We ran DD-PBE0 on HSE06 geometries on the fluorine-nitrogen pair (F_O–N_O) in monoclinic zirconia [P2_1/c] (charge -1, spin 1/2, on the O site with 4 Zr at a mean 2.21 Å and the O site with 3 Zr at a mean 2.09 Å, about C1 symmetry, nucleus: Zr with 7 O at 2.05 to 2.30 Å, 3.3 Å from the atom with the most spin) (remark: hardly checked against measurements for such a metal; the orbital term is left out, and may be large; the isotropic part lacks core polarization) and found that its b(⁹¹Zr) (axial hf coupling, A∥ = a + 2b) is -1.95 MHz.